Computed values

SevenNet-l3i5 (machine-learned potential) gives AsNa2O4Tl (space group I-42m, tetragonal) an atomic volume of 16.5 Å³/atom. SevenNet-0 (machine-learned potential) predicts that V6SnSi (space group Pm-3) has an atomic volume of 14.1 Å³/atom.